Simulation summary

1. LiMgPdHg (F-43m), (110) surface, 4.6 Å film: DFT-PBE computed band gap 0.0 eV